Calculated properties

amorphous phase of In-Ga-Zn-O with 1:1:4 cation stoichiometry, O atom (bonded to 1 Ga and 3 Zn at 1.87 to 2.09 Å), defect-free, quenched sample 3 / r²SCAN (remark: such values missed their lab check; a learned potential made the glass) / ¹⁷O QCC (C_Q): 1.89 MHz / quadrupole asymmetry parameter η: 0.44